Computed values

1. Fe7GaN2 [Fm-3m, No. 225], neutral Vac_N, 40-site supercell: DFT (PBEsol) density of states within about 0.4 eV of the Fermi level 1.134 states/eV per atom, spin polarisation near the Fermi level -23.27 %, largest spin moment on one atom 2.980 μB